First-principles data

monoclinic hafnium oxide, carbon substitutional on oxygen next to a lanthanum substitutional on hafnium, charge +2, spin 1/2, on the O site with 3 Hf at a mean 2.08 Å, about C1 symmetry, nucleus: O with 1 C at 1.42 Å and 3 Hf at 2.21 to 2.34 Å, 1.42 Å from the atom with the most spin by r²SCAN on HSE06 geometries (remark: in a test radical the isotropic part was over 25% off the all-electron value) => isotropic ¹⁷O hyperfine coupling a -21.3 MHz, axial ¹⁷O hyperfine coupling b (A∥ = a + 2b) -13.3 MHz
monoclinic zirconia, nitrogen substitutional on oxygen next to a tantalum substitutional on zirconium, charge +1, spin 1/2, on the O site with 3 Zr at a mean 2.09 Å, about C1 symmetry, nucleus: O with 1 Ta at 2.20 Å and 3 Zr at 2.20 to 2.30 Å, 2.84 Å from the atom with the most spin by HSE06 (remark: this charge is never the stable one) => isotropic ¹⁷O hyperfine coupling a -8.59 MHz, axial ¹⁷O hyperfine coupling b (A∥ = a + 2b) -3.83 MHz, quadrupole coupling eQVzz/h of ¹⁷O -1.79 MHz, field-gradient asymmetry η 0.53, net spin on the atom (in its Voronoi cell) 0.022 electrons, net s spin on the atom (in its PAW sphere) 0.001 electrons
corundum (alumina), germanium substitutional on aluminum next to a silicon substitutional on aluminum, charge +1, spin 1/2, about C1 symmetry, nucleus: O with 3 Al at 1.85 to 1.95 Å and 1 Ge at 2.14 Å, 2.14 Å from the atom with the most spin by PBEsol on HSE06 geometries (remark: this charge is never the stable one) => isotropic ¹⁷O hyperfine coupling a -57.7 MHz, axial ¹⁷O hyperfine coupling b (A∥ = a + 2b) -11.4 MHz, quadrupole coupling eQVzz/h of ¹⁷O 2.07 MHz, net spin on the atom (in its Voronoi cell) 0.074 electrons